Computed values

We ran HSE06 on a (0 1 0)-oriented triclinic scandium tantalate surface [P-1] (15.3 Å thick layer) and found that its calculated smallest direct gap is 3.391 eV.